First-principles data

Compound & Symmetry & System & Method & Remark & Result \\
\hline
CdSnAsP & I212121 & Sn on Cd's site, in the growth that favours it most & r²SCAN+rVV10 with HSE06 band edges & further charges may be stable & formation energy with Fermi level at valence band top (charge +2) -0.47 eV; formation energy with Fermi level at valence band top (charge +1) 0.25 eV; formation energy with Fermi level at valence band top (charge 0) 0.99 eV \\
NaSbBr$_{4}$ & C2/c & - & r²SCAN+rVV10 & - & calculated least direct gap 2.95 eV; calculated band gap with spin-orbit coupling 2.82 eV \\
CsCl-type rhodium aluminide(111) & - & a half layer of Rh termination above Al & r²SCAN & - & work function 4.70 eV \\
BaB2Se6 & Cmce & Sb on Se's site, site 16g at 0.21 0.19 0.59 & r²SCAN with HSE06 band edges & - & unpaired electrons (charge +1) 0.00; unpaired electrons (charge 0) 1; unpaired electrons (charge -1) 0.00 \\
CsTeSe$_{3}$ & P2$_{1}$/c & nitrogen incorporated on the selenium sublattice (N$_\text{Se}$), site 4e at 0.12 0.6 0.47 & r²SCAN+rVV10 with HSE06 band edges & further charges may be stable & transition level above valence band (0/-1) 0.22 eV; transition level below conduction band (0/-1) 1.08 eV \\
HgZnSe (25.7% Hg) & F$\bar{4}$3m & random-alloy phase & r²SCAN+rVV10 & - & mean nearest neighbour distances (Hg–Se) 2.64 Å; mean nearest neighbour distances (Zn–Se) 2.45 Å \\
monoclinic hafnia & - & strontium-lanthanum pair (Sr$_\text{Hf}$–La$_\text{Hf}$) & HSE & the host may rearrange around La_Hf–Sr_Hf(-1) & net spin moment (charge -1) 0 μB \\
GaZnBaF$_{7}$ & P2$_{1}$/c & aluminum incorporated on the zinc sublattice (Al$_\text{Zn}$), in the growth that favours it most & r²SCAN with HSE06 band edges & - & formation energy with Fermi level at valence band top (charge +1) -4.86 eV; formation energy with Fermi level at valence band top (charge 0) 1.16 eV; formation energy with Fermi level at valence band top (charge -1) 8.24 eV \\